Calculated properties

With r2SCAN meta-GGA, we obtain for hexagonal BaBr2 [P-62m] (-3% uniaxial strain along [1-100]) an E_strained − E_unstrained of 3.119 meV per atom and an axial stress under uniaxial loading (tensile positive) of -0.966 GPa.
With MACE-MPA-0 (machine-learned potential), we obtain for low cristobalite (silica) (+1% biaxial strain in the (001) plane) an E_strained − E_unstrained of 0.602 meV per atom and a direction-averaged in-plane stress σip (positive for tension) of 0.619 GPa.
Calculations on C₄GeSi₃Ta₂ [I4̄m2, no. 119] (-4.5% biaxial strain in the (110) plane) with r2SCAN meta-GGA (remark: doubtful) yield an E_strained − E_unstrained of 41.43 meV per atom.
With DFT (PBEsol), we obtain for InAl3AsSb3 [Cm] (+1% biaxial strain in the (001) plane) an E_strained − E_unstrained of 1.630 meV per atom and a direction-averaged in-plane stress σip (positive for tension) of 0.903 GPa.
Calculations on hexagonal zinc telluride [P6₃mc, no. 186] (+2.25% shear strain between [0001] and [1-100]) with PET-MAD-S 1.6+D3(BJ) (machine-learned potential) yield an E_strained − E_unstrained of 0.823 meV per atom and a shearing stress (τ) of 0.428 GPa.
Calculations on ordered Hg₀.₂Zn₀.₈Te [R3m, no. 160] (+3% uniaxial strain along [1-100], other dimensions held) with r2SCAN+D4 yield an E_strained − E_unstrained of 6.515 meV per atom and an axial stress under uniaxial loading (tensile positive) of 2.313 GPa.
Calculations on Cs₂S₃Si [C2/m, no. 12] (-0.75% uniaxial strain along [010]) with r2SCAN meta-GGA yield an E_strained − E_unstrained of 0.197 meV per atom and an axial stress under uniaxial loading (tensile positive) of -0.252 GPa.
Calculations on cristobalite-type aluminum phosphate [I4̄, no. 82] (+2.25% uniaxial strain along [100], other dimensions held) with PET-MAD-S 1.6 (machine-learned potential) yield an E_strained − E_unstrained of 1.884 meV per atom and an axial stress under uniaxial loading (tensile positive) of 1.709 GPa.
With rMS-RPBEl, we obtain for AlAsB₅P₅ [Pm, no. 6] (+1% uniaxial strain along [010]) an E_strained − E_unstrained of 1.053 meV per atom and an axial stress under uniaxial loading (tensile positive) of 2.741 GPa.
With DFT (PBEsol), we obtain for zinc selenide (ZnSe) (+2% biaxial strain in the (110) plane, other dimensions held) an E_strained − E_unstrained of 7.663 meV per atom and a direction-averaged in-plane stress σip (positive for tension) of 2.801 GPa.
With rev-vdW-DF2, we obtain for 2H-tin disulfide (+3% shear strain between [11-20] and [1-100]) an E_strained − E_unstrained of 2.880 meV per atom and a shearing stress (τ) of 1.331 GPa.
With PET-OMat-S+D3(BJ) (machine-learned potential), we obtain for palladium dioxide (PdO₂) [P6₃mc, no. 186] (+1% biaxial strain in the (0001) plane) an E_strained − E_unstrained of 2.423 meV per atom and a direction-averaged in-plane stress σip (positive for tension) of 3.357 GPa.
With DFT-LDA, we obtain for rocksalt lead selenide [Fm3̄m, no. 225] (+6.75% shear strain between [110] and [001]) an E_strained − E_unstrained of 6.215 meV per atom and a shearing stress (τ) of 1.130 GPa.
Calculations on CuAu-type copper indium sulfide (+3% biaxial strain in the (110) plane, other dimensions held) with DFT-LDA yield an E_strained − E_unstrained of 18.56 meV per atom and a direction-averaged in-plane stress σip (positive for tension) of 4.563 GPa.
Calculations on AgSn₂Te₃ [Immm, no. 71] (+3% uniaxial strain along [010], other dimensions held) with PET-MAD-S 1.6 (machine-learned potential) yield an E_strained − E_unstrained of 6.637 meV per atom and an axial stress under uniaxial loading (tensile positive) of 2.223 GPa.
With PET-OMat-S (machine-learned potential), we obtain for GaTi₃Zn₂ [P4/mmm, no. 123] (-1.5% biaxial strain in the (001) plane) an E_strained − E_unstrained of 2.268 meV per atom and a direction-averaged in-plane stress σip (positive for tension) of -1.612 GPa.